Computed values

Q: What does vdW-DF3-opt2 give for Sb4SeSTe4 [Pm]?
A: The volume is 30.7 Å³ per atom.

Task: estimate the DFT-LDA result for Au substituting for Fe in rhombohedral BiFeO3 (1 in every 8 substituted) (remark: doubtful: it includes the strain energy of another functional's geometry).
Answer: substitution energy 3.73 eV